First-principles data

Task: estimate the HSE06 with spin-orbit coupling result for ammonium fluoride-I.
Answer: share of Rashba's pattern in the conduction edge's spins in HSE06 0.00 %

Task: estimate the HSE06 with spin-orbit coupling result for Al2 Hg1 Sb2 Te1 [Imm2].
Answer: share of Rashba's pattern in the conduction edge's spins in HSE06 97 % and share of Rashba's pattern in the valence edge's spins in HSE06 65 %